## Ni4Sn5Ge3 [P-43m, cubic], +2.4% uniaxial strain along [001]
rMS-RPBEl results
remark: doubtful
DOS within ~0.4 eV of E_F: 0.380 states/eV per atom